[RPBE] CaO (space group Fm-3m), in tension along [110], other stresses relaxed (remark: not checked against measurements; in r2SCAN an instability sets in before the peak): critical engineering strain εc at peak tensile stress = 27.5 %